orthorhombic Hf0.5Zr0.5O2 capacitor with TiN(111) electrodes and an excess of 5.6 oxygen atoms per nm², Hf atom (bonded to 5 O at 2.03 to 2.17 Å and 1 F at 2.15 Å; bonded to the added F; 3.0 Å into the orthorhombic Hf0.5Zr0.5O2 from the electrode's outer plane that the polarization points towards) at interstitial F (2.4 Å into the orthorhombic Hf0.5Zr0.5O2 from the electrode's outer plane that the polarization points towards) in a stack
functional: LAK ΔSCF on r2SCAN geometries
remark: atoms' shifts narrowly missed their lab check; one small model of the interface; the oxide has a head-to-head domain wall; a final state screened by an electron from the metal, up to 1 eV under the poorly screened one; the oxide's binding energies are probably too high
Hf 4f BE shift vs. HfF4(g) (solid from EF, gas from E_vac): -8.26 eV

rock-salt GaN co-doped with 4.17 at.% Mg and 4.17 at.% Ge (cation basis), stress-free, one quasi-random Ga44Mg2Ge2N48 cell
functional: r2SCAN+rVV10
remark: this method missed its lab check
relative energy (wurtzite phase = 0): 835.0 meV per formula unit

amorphous InGaZnO4 surface bearing 6.9 OH groups per nm², reaction O-H* + Hf(NMe2)4 → O-Hf(NMe2)3* + HNMe2 (first ligand exchange), 1.16 nm² cell
functional: RPBE//r2SCAN+rVV10
remark: r2SCAN+rVV10 missed its lab check on barriers; a barrierless path may exist; a higher saddle may lie on the way; a lower path may exist; one patch of a glass that a learned potential made; the path ends above the lowest product, and the step's own rise may be far lower
overall barrier height, largest energy difference between any state and a later, higher one, counting desorption: 1.48 eV

SiO2 on Si0.5Ge0.5(001) strained to the silicon lattice, Si dangling bond (backed by two Si and one Ge, a model of the Pb1 centre) near the interface, 1.0 Å into the Si0.5Ge0.5 from interface 1, total charge 0, reaction: Si• + HCl → Si-Cl + H
functional: r2SCAN+rVV10
remark: one path at one site in one model; a route with other bond changes is lower; not checked against measurements
apparent activation energy relative to the separated neutral dangling bond and gas-phase HCl: 1.30 eV

orthorhombic ZnMgO2 in Pmc2_1, orthorhombic, Be_Zn defect, an ordered alloy
functional: DD-RSH-CAM
E_ZPL (electron capture, initial charge +1): 3.91 eV
Franck–Condon shift for electron capture at charge +1: 1.58 eV
mean phonon energy ħω for electron capture at q = +1: 49 meV
lower bound to the Huang-Rhys S factor for electron capture at a centre in charge state +1: 32.2
classical barrier for electron capture by multiphonon emission at a center of charge +1: 0.87 eV
Eem (radiative e⁻ capture, initial charge +1): 2.34 eV

low quartz (SiO2), Ge_Si–C_Si complex, net spin 0 μB at charge 0 and 1 μB at charge -1
functional: HSE06 + one-dimensional multiphonon theory
remark: one charge is never the lowest (negative U); one vibration describes it poorly; from an extrapolated curve; such values missed their lab check badly, and real capture can be far faster
direct multiphonon electron capture cross-section at 300 K, charge state 0: 4.1e-17 cm²
direct multiphonon electron capture cross-section at 150 K, charge state 0: 3.6e-19 cm²
direct multiphonon electron capture cross-section at 450 K, charge state 0: 3e-16 cm²
Cn (300 K, direct multiphonon capture, defect charge q = 0 before capture): 6.8e-10 cm³/s
Ea of the electron capture cross section around 300 K, defect initially in charge state 0: 0.15 eV

reaction Ru(Me-amd)2(CO)2* → Ru(Me-amd)(CO)2* + Me-amd* on Ru(10-15) precovered with 5.9 Al per nm², 1.69 nm² cell, Me-amd: N,N'-dimethylacetamidinate
functional: r2SCAN+rVV10//rev-vdW-DF2
remark: the same calculation in rev-vdW-DF2 missed its lab check on clean surfaces' barriers; DFT didn't follow the whole path
activation energy from the adsorbed reactant: 0.06 eV
Ea,app (from the gas-phase reactant): -4.65 eV

gaseous CoCp, name: (cyclopentadienyl)cobalt
functional: G0W0@ωB97X-D3(BJ)//ωB97X-D3(BJ)
remark: not checked against measurements
ionisation energy of occupied level 7, counted from the highest, degenerate levels grouped: 10.1 eV
ionisation energy of occupied level 8, counted from the highest, degenerate levels grouped: 12.7 eV
ionisation energy of occupied level 9, counted from the highest, degenerate levels grouped: 12.9 eV
ionisation energy of occupied level 10, counted from the highest, degenerate levels grouped: 13.4 eV
ionisation energy of occupied level 11, counted from the highest, degenerate levels grouped: 13.5 eV
ionisation energy of occupied level 12, counted from the highest, degenerate levels grouped: 17.2 eV

C-type Y2O3, Hf_Y–F_O complex, charge -2, spin 1, on the Y site with 6 O at a mean 2.28 Å, about C1 symmetry, nucleus: Y with 5 O at 2.26 to 2.34 Å and 1 F at 2.32 Å, 3.69 Å from the atom with the most spin
functional: HSE
remark: hardly checked against measurements for such a metal; the orbital term is left out, and may be large; the isotropic part lacks core polarization
A_iso(⁸⁹Y): -10.8 MHz
anisotropic ⁸⁹Y hyperfine parameter b (A∥ = a + 2b): -0.81 MHz

4H-SiC, Va_C–F_C complex, on the hexagonal site of C and the quasi-cubic site of C, net spin 0 μB at charge +1 and 1 μB at charge 0, in a metastable form at charge 0
functional: HISS + one-dimensional multiphonon theory with HSE06 coupling
remark: it has rearranged away from the named sites; such values missed their lab check badly, and real capture can be far faster
direct multiphonon electron capture cross-section at 300 K, charge state +1: 2.9e-15 cm²

clean Ir(111), band of the C-H stretch of CH3 bonded to N (the 3rd highest in wavenumber of 3 such; one mode per cell) at the reacting site before the step NMe2* + H* → HNMe2 (earlier: HNMe2 dissociates at a bond to H), 1.0 nm² cell
functional: r2SCAN+rVV10
remark: such values missed their lab check in r2SCAN+rVV10
harmonic vibrational frequency: 2826 1/cm
band position with Morse anharmonic correction: 2659 1/cm
vibrational wavenumber in the harmonic approximation with hydrogen exchanged for deuterium: 2053 1/cm

InAlP2 (P-4m2) with S replacing 3.12% of the P atoms, i.e. 6.8×10²⁰ S atoms per cm³, ordered alloy, periodic array of neutral dopants, at the undoped r2SCAN lattice, no spin-orbit coupling
functional: HSE06 on r2SCAN geometries
remark: this method missed its lab check; the sampled k-points may miss some valleys
εF − εv: 2.539 eV
electron effective mass from the plasma frequency: 0.419 m_e
Drude plasma frequency: 1.50 eV

amorphous Ga-Zn oxide (Ga:Zn = 1:1), H atom (neighbours Zn at 1.54 Å (which has 2 O), Zn at 1.79 Å (4 O); nearest O at 2.26 and 2.61 Å) at an O vacancy holding one H (charge +1; as H on metal; the missing O was bonded to 1 Ga and 3 Zn; nearest metals Zn at 2.0 Å, Zn at 2.0 Å, Ga at 2.1 Å, Zn at 2.1 Å and Ga at 3.2 Å)
functional: LAK on r2SCAN geometries
remark: such values missed their lab check, which had only other elements; a learned potential made the glass
electric quadrupole coupling constant C_Q of the ²H nucleus: 0.101 MHz
η (EFG): 0.05

corundum (Al2O3), Mn_Al defect, charge +1, spin 3/2, about C3 symmetry, nucleus: Al with 6 O at 1.84 to 2.02 Å, 3.57 Å from the atom with the most spin, mean of 3 alike
functional: PBEsol on HSE06 geometries
²⁷Al CQ: 3.00 MHz
atomic spin population (Voronoi partitioning): 0.003 electrons

wurtzite AlN in P63mc, Ge on Al's site next to O on N's site, charge +1, spin 1/2, about Cs symmetry, nucleus: N with 1 Ge at 1.90 Å and 3 Al at 1.90 to 1.93 Å, 1.9 Å from the atom with the most spin
functional: HSE
remark: this charge is never the stable one
¹⁴N principal hyperfine coupling constant (smallest in magnitude): 24.0 MHz
intermediate-magnitude principal value of the ¹⁴N hyperfine tensor: 24.2 MHz
¹⁴N HFC tensor principal value of greatest magnitude: 40.4 MHz
core spin-polarisation contribution to the ¹⁴N Fermi contact term: -4.82 MHz

cubic Si in Fd-3m, cubic, (310) surface, 18.1 Å slab, relaxed in the 1×1 cell, a cut that shares one atomic plane's atoms between the two sides, for the outermost Si atom
functional: r²SCAN
vertical shift from the bulk lattice site (positive towards the vacuum): -0.17 Å
in-plane displacement from the bulk position: 0.58 Å
Bader charge: 0.34 e
minimum Si-Si distance: 2.309 Å

substitutional nitrogen (N_O) near the interface in an amorphous HfO2-on-In3GaZn2O8 stack, both layers amorphous, 2.6 Å into the amorphous In3GaZn2O8 from interface 1, at a site bonded to 3 In + 1 Zn
functional: TASK
remark: one site in one model; includes a wider rearrangement of the stack; not converged with the cell's size; its depth differs with its charge; the same calculation in HSE06 missed its lab check
disproportionation energy U_eff for 2 D^q → D^(q+1) + D^(q−1), q = +4: 0.37 eV
disproportionation energy U_eff for 2 D^q → D^(q+1) + D^(q−1), q = +3: 0.02 eV
disproportionation energy U_eff for 2 D^q → D^(q+1) + D^(q−1), q = +2: -0.30 eV

amorphous oxide of In and Zn in the atomic ratio 2:1, O atom (neighbours Zn at 1.92 Å (which has 4 O), In at 2.05 Å (5 O), In at 2.12 Å (5 O); 2.5 Å from the defect) at an O vacancy (charge +2; the missing O was bonded to 3 In and 1 Zn; nearest metals In at 2.3 Å, In at 2.5 Å, In at 2.6 Å, In at 2.8 Å and Zn at 2.9 Å)
functional: r²SCAN
remark: not checked against measurements; a learned potential made the glass; includes a lasting rearrangement of the glass; without the cell's charged background, about 0.2 eV higher per unit of positive charge; with the core hole its sign may differ
initial-state chemical shift of the O 1s binding energy from its mean in the defect-free film: -0.35 eV
O 1s binding energy shift without final-state effects, relative to the same atom in the absence of the defect: -0.54 eV

gaseous TaFCl2, name: dichlorofluorotantalum
functional: binary-encounter-Bethe (BEB) theory on G0W0 levels//ωB97X-D3(BJ)
remark: not checked against measurements; a ground state's spin is unsure; spin-contaminated
electron collisional ionisation rate coefficient in a Maxwellian plasma with kT_e = 2 eV: 6.8e-16 m³/s
electron collisional ionisation rate coefficient in a Maxwellian plasma with kT_e = 3 eV: 4e-15 m³/s
electron collisional ionisation rate coefficient in a Maxwellian plasma with kT_e = 5 eV: 2.1e-14 m³/s
electron collisional ionisation rate coefficient in a Maxwellian plasma with kT_e = 10 eV: 9.6e-14 m³/s

gaseous SnCl3(StBu), name: (tert-butanethiolato)trichlorotin
functional: binary-encounter-Bethe (BEB) theory on G0W0 levels//ωB97X-D3(BJ)
remark: this method missed its lab check
maximum total electron-impact ionization cross section: 28.7 Å²

alpha-GaN, Va_Ga–Be_Ga complex, net spin 1 μB at charge +1 and 0 μB at charge 0, in a metastable form at charge 0
functional: HSE
remark: the same atoms are lower as another defect
ε(+1/0) − Ev: 1.71 eV
Ec − ε(+1/0): 1.50 eV

monoclinic ZrO2, Ta_Zr–Mg_Zr complex, charge -2, spin 1/2, about C1 symmetry, nucleus: Zr with 7 O at 2.07 to 2.26 Å, 3.47 Å from the atom with the most spin
functional: r2SCAN on HSE06 geometries
atomic spin population (Voronoi partitioning): 0.022 electrons

interstitial C at the asymmetric 61.9° grain boundary (1 -5 5)/(-7 -1 1) (Σ17) in fluorite CoSi2, site ranked 1 of 107 from the most stable by a learned potential, 0.99 solute atoms per nm²
functional: RPBE
remark: not checked against measurements; may depend on the cell's size
E_seg (vs. most stable site in bulk CoSi2, negative = bound): -0.69 eV

orthorhombic ZrSi2 in Cmcm, orthorhombic, Na in solid solution, rich limits set by the pure elements or spontaneous vacancies, ignoring other compounds
functional: r²SCAN
remark: this method missed its lab check
activation energy for Si-vacancy-mediated diffusion at equilibrium under Zr-rich conditions, referenced to the most stable site: 1.29 eV
equilibrium Ea for Si-vacancy-assisted diffusion from the ground-state site, Si-rich: 2.49 eV

β-Si3N4(0001) (NH2: 6.0 nm⁻², NH: 6.0 nm⁻²), band of the Si-N stretch of NH2 bonded to Si (2 modes per cell) at the reacting site before the step N-HfCl(NH2)2* + NH3 → N-Hf(NH2)3* + HCl (earlier: HfCl4 binds at N-H and loses Cl as HCl, then NH3 replaces the grafted group's Cl with NH2, releasing HCl (twice)), 1.5 nm² cell
functional: GGA-PBEsol
remark: not checked against measurements; less sure, as it couples to atoms that were held
infrared intensity I⊥ (per cell, field perpendicular to the surface plane): 13 km/mol

amorphous oxide of In and Ga in the atomic ratio 1:1, H atom (neighbours Ga at 1.74 Å (which has 3 O), Ga at 1.76 Å (3 O); nearest O at 2.65 and 2.70 Å) at an O vacancy holding one H (charge +1; as H on metal; the missing O was bonded to 1 In and 2 Ga; nearest metals Ga at 1.9 Å, Ga at 1.9 Å, In at 2.4 Å, In at 3.4 Å and Ga at 3.5 Å)
functional: HSE06 on r2SCAN geometries
remark: such values missed their lab check, which had only other elements; a learned potential made the glass; the sign means little, as η is near 1
electric quadrupole coupling constant C_Q of the ²H nucleus: 0.047 MHz
η (EFG): 0.88

pristine (10-10)-oriented slab of wurtzite-phase ZnO, C atom (in C9H17N2Zr; bonded to H, 2 C and Zr; one of 5 alike) of the adsorbed product of the step ZrCp(NMe2)3 → Zr(C5H5)(NMe2)2* + NMe2*, coverage 0.75 per nm²
functional: r2SCAN on r2SCAN+rVV10 geometries
remark: the product may have lower forms
initial-state Bader charge of C (no core hole): -0.12 e
Bader charge of C with the core hole (hole charge included): -1.29 e
adsorbate Bader electron gain in the core-hole state (overstates charge transfer): 0.21
CLS_max − CLS_min for C 1s over like atoms (initial state): 0.11 eV

amorphous In-Ga-Zn oxide (In:Ga:Zn = 2:1:3), O atom (bonded to 1 In, 1 Ga and 1 Zn; 3.07 Å from the defect) at an O vacancy (charge +2; the missing O was bonded to 2 Ga and 2 Zn; nearest metals Ga at 2.1 Å, Zn at 2.2 Å, Zn at 2.4 Å, Ga at 2.4 Å and Zn at 3.2 Å)
functional: r²SCAN
remark: not checked against measurements; a learned potential made the glass; without the cell's charged background, about 0.2 eV higher per unit of positive charge; with the core hole its sign may differ
initial-state chemical shift of the O 1s binding energy from its mean in the defect-free film: 0.35 eV
O 1s binding energy shift without final-state effects, relative to the same atom in the absence of the defect: 0.37 eV

one Sb adatom at the triangular-microfaceted B step of the Rh(111) surface
functional: r2SCAN+rVV10
remark: this method missed its lab check on barriers; the slab's magnetism may be an artefact
Ed on the upper terrace (hop mechanism): 0.251 eV
activation energy for adatom hopping along the foot of the step: 0.618 eV
energy barrier for an adatom at the upper step edge to hop down to the lower terrace: 0.685 eV
ES barrier for descent by hopping, E_saddle(step) − E_saddle(terrace): 0.581 eV
step-down diffusion barrier via atomic exchange, relative to the upper-edge site: 0.443 eV
ES barrier for descent by exchange, E_saddle(step) − E_saddle(terrace): 0.339 eV

reaction MoH2Cp2* + H* → MoH2(Cp)* + CpH* on Mo(110)
functional: optB88-vdW//rev-vdW-DF2
remark: the same calculation in rev-vdW-DF2 missed its lab check; an adsorbate's ring lies on the surface, and has nearly left its metal; the saddle is only one stage's, and another may be higher; the barrier may be far too high, as the path may not begin at the reactant's lowest pose; DFT didn't follow the whole path
activation energy Ea (reference: reactants adsorbed separately): 1.01 eV

bare C54-TiSi2(001), C atom (bonded to H, N and 2 C; one of 2 alike) of intact adsorbed SiH3(NiPr2), coverage 0.64 per nm²
functional: r2SCAN on r2SCAN+rVV10 geometries
remark: the thin slab distorts; the surface is metastable, as it has a lower form; a bond of the surface opens; the hole is probably overscreened in this small cell; a charge-transfer final state, so the main line may lie higher
Bader charge of C with the core hole (hole charge included): -0.70 e
adsorbate Bader electron gain in the core-hole state (overstates charge transfer): 0.45

Bi at the Cu(001)/TiN(001) coincidence interface, substituting on the most open Cu site, one solute atom per 0.83 nm², matched at 13:9 surface cells, rotated by 33.7°, TiN strained by 1.5% and 1.5%
functional: r²SCAN
remark: not checked against measurements; an idealized interface, with no sites tried inside the TiN
dopant or impurity segregation energy, bulk Cu substitutional site as zero (negative if trapped): -1.29 eV